Calculated properties

DFT (LDA) run on C3Mo2W (11-20) (space group P-6m2, hexagonal), film 7.2 angstroms in thickness finished: surface energy γ = 4.07 J m⁻²
MACE-MPA-0+D3(BJ) (machine-learned potential) run on W2MoSi6 (space group C222), (001) surface, 19.8 Å film finished: surface energy γ = 2.59 J m⁻²
DFT-PBEsol run on w-boron nitride (10-10), film 6.6 angstroms in thickness finished: surface energy γ = 0.35 J m⁻²
PET-OMat-S (machine-learned potential) run on C3N3Nb4V2 (100) (space group C2/m, monoclinic), film 4.6 angstroms in thickness finished: surface energy γ = 2.30 J m⁻²
PET-OMat-S (machine-learned potential) run on AlGaN2 (11-20) (space group P3m1, trigonal), film 6.3 angstroms in thickness finished: surface energy γ = 1.93 J m⁻²
PET-OMat-S (machine-learned potential) run on N2TaZr (10-10) (space group P-3m1, trigonal), film 10.4 angstroms in thickness finished: surface energy γ = 1.37 J m⁻²
SevenNet-0 (machine-learned potential) run on CN3Ti4 (010) (space group C2/m, monoclinic), film 6.0 angstroms in thickness finished: surface energy γ = 2.70 J m⁻²
DFT-PBEsol run on Li5Sn2 (0001) (space group R-3m, rhombohedral), film 13.2 angstroms in thickness finished: surface energy γ = 0.84 J m⁻²
DFT-PBEsol run on IrLaSi3 (100) (space group I4mm, tetragonal), film 6.4 angstroms in thickness (remark: doubtful: it includes the strain energy of another functional's geometry) finished: surface energy γ = 1.45 J m⁻²
DFT-PBE run on hafnium titanate (HfTiO4) (space group Pmn21, orthorhombic), (100) surface, film 5.8 angstroms in thickness (remark: doubtful: it includes the strain energy of another functional's geometry) finished: surface energy γ = 0.38 J m⁻²
SevenNet-0 (machine-learned potential) run on W2MoTaN4 (space group P3m1), (11-20) surface, 7.2 Å film finished: surface energy γ = 1.38 J m⁻²
DFT (r2SCAN) run on zirconium germanate (ZrGeO4) (space group I41/a, tetragonal), (001) surface, film 10.5 angstroms in thickness finished: surface energy γ = 1.14 J m⁻²